compound; symmetry; system; theory; result
Cs8(NO2)(N3)7; #7; -; r2SCAN meta-GGA; bulk modulus 18 GPa
trigonal dititanium carbide; #166; (10-17) surface; r2SCAN meta-GGA; work function 3.6 eV